DFT results

We ran r2SCAN+rVV10 on monoclinic LaAgMgTe3 in P2_1/m and found that its per-atom electron population of the occupied Ag(4d) states is 9.9, its Ag 4d-band center vs. VBM (occupied states) is -4.47 eV, its per-atom electron population of the occupied La(5d) states is 1.9, its per-atom electron population of the occupied La(4f) states is 0.2, its La 4f-band center vs. VBM (occupied states) is -1.44 eV and its per-atom electron population of the occupied Te(5s) states is 1.8.